DFT results

crystal, symmetry, case, method, remark, result
Al in place of one Si atom in the top plane of the Si-terminated C49-TiSi2(021) surface, -, axes a < c < b, RPBE on rescaled rev-vdW-DF2 geometries, "the same calculation in rev-vdW-DF2 missed its lab check on pure metals; the real surface would probably be partly covered by its own adatoms; metastable, as the impurity lies lower away from the site", "reaction energy ΔE for host + Al(s) → Al-substituted host + Si(s) 0.33 eV; solute segregation energy (zero at the corresponding site 5.4 Å deep, negative where this site is more stable) 0.02 eV"
"loss of one O atom from adsorbed HCOO to the Rh(211) surface, leaving HCO* and O*", -, -, optB88-vdW//rev-vdW-DF2, the same calculation in rev-vdW-DF2 missed its lab check, activation barrier relative to the adsorbed reactant 1.44 eV
adsorbate-free Cu (111) facet, -, "C atom (bonded to 2 O and C) of intact adsorbed tBuCOOH, θ = 1.14 nm⁻²", PBEsol ΔSCF on r2SCAN+rVV10 geometries, not checked against measurements, "core-level C 1s binding-energy shift (relative to C bonded to 2 O and C in gaseous tBuCOOH, after adding the adsorbate-free surface's work function) -2.12 eV"
reaction Ru(dmbd)(CO)3* → Ru(CH3C(CH)C(CH2)CH3)(CO)3* + H* on Ru(0001) precovered with 3.8 NH per nm², -, "1.59 nm² cell, dmbd: 2,3-dimethylbutadiene", harmonic transition-state theory on RPBE//rev-vdW-DF2, "DFT didn't follow the whole path; may be too fast, as any rise to the separated fragments isn't counted", "log10 of the forward rate constant in s⁻¹ at 200 °C 7.5; log10 of the forward rate constant in s⁻¹ at 300 °C 8.6; log10 of the forward rate constant in s⁻¹ at 400 °C 9.4; log10 of the reactive sticking coefficient at 300 °C, neglecting site blocking by the layer -11.2"
"protolysis transition state (Al(CH₃)₃ + (CH₃)₃CNH₂ → Al((CH₃)₃CNH)(CH₃)₂ + CH₄, gas phase)", -, via the spin-singlet route, ωB97X-D3(BJ), -, unsigned imaginary frequency ν_i 1525 cm^-1; r(Al–H) for the extra bond linking the two reactants 1.80 Å; Mayer bond index of the additional Al–H bond joining the two reactants 0.18; Hirshfeld charge of the first reactant fragment -0.05 e
6R-calcium disilicide, R-3m, -, r2SCAN, not checked against measurements, "Fermi surface area (both spin channels included) 6.72 Å⁻²; average Fermi velocity 6.51 ×10⁵ m/s; electronic density of states at the Fermi energy, N(E_F) 0.149 states/(eV atom)"
"GaAs:B (F-43m, [B] = 1.4×10²¹ cm⁻³, 6.25% of the Ga sublattice)", -, "periodic charge-neutral doping, pristine r2SCAN lattice constants, SOC not included", LAK on r2SCAN geometries, not checked against measurements, "doped-to-undoped conduction band velocity ratio at the filling level for one electron per dopant, corrected for supercell band folding 0.97; conduction-band unfolding weight at the nominal Fermi energy for one electron per impurity 89 %; boron admixture in the conduction band at the level reached if each dopant gave one electron 4.5 %; host CB weight on the substitution site before doping (at E_F for one electron per dopant) 3.9 %"
h-boron nitride, P6₃/mmc, "C_B, at the measured lattice, charge 0, spin 1/2, about C3v symmetry, nucleus: N with 1 C at 1.41 Å and 2 B at 1.45 Å, 1.41 Å from the atom with the most spin, mean of 3 alike", r2SCAN on HSE06 geometries, in a test radical the isotropic part was over 25% off the all-electron value, isotropic part of the nitrogen-14 hyperfine tensor -3.07 MHz; ¹⁴N anisotropic hyperfine constant b (A∥ = a + 2b) 1.54 MHz